When TaNbO5 (#1) (P1 configuration, 67% heteroatomic pairs) is calculated with SevenNet-l3i5 (machine-learned potential) (remark: doubtful: the cells may differ in a second way, such as a distortion that only some of them made, so their differences needn't come from the stated change), the energy relative to the ordered Pm structure is -7.032 meV atom⁻¹.

We ran RPBE on ordered Hf0.25Ti0.75Si (#11) (P21/m configuration, 30% heteroatomic pairs) (remark: doubtful: it includes the strain energy of another functional's geometry) and found that its energy relative to the ordered Pm structure is 2.817 meV atom⁻¹.

We ran PBE0 on TaSbO5 (#1) (P1 configuration, 67% heteroatomic pairs) (remark: doubtful: it includes the strain energy of another functional's geometry) and found that its energy relative to the ordered Pm structure is -12.31 meV atom⁻¹.

We ran SevenNet-0 (machine-learned potential) on ordered PtS0.5Se1.5 (#12) (remark: doubtful: it includes the strain energy of another functional's geometry) and found that its energy relative to the ordered Pm structure is -6.385 meV atom⁻¹.

We ran MACE-MPA-0 (machine-learned potential) on ordered PbS0.375Se0.625 (#25) and found that its energy relative to the ordered Pm structure is -0.886 meV atom⁻¹.

When HfMoO5 (#8) (Cm configuration, 71% heteroatomic pairs) is calculated with HSE06 (remark: doubtful: it includes the strain energy of another functional's geometry), the energy relative to the ordered Pm structure is -52.80 meV atom⁻¹.

We ran MACE-MPA-0 (machine-learned potential) on ordered SnS0.25Se0.75 (#2) (remark: doubtful: it includes the strain energy of another functional's geometry) and found that its energy relative to the ordered Pm structure is -0.798 meV atom⁻¹.

When ordered Sn0.25Ge0.75C (#166) is calculated with PET-OMAD-S (machine-learned potential), the energy relative to the ordered Pm structure is 23.73 meV atom⁻¹.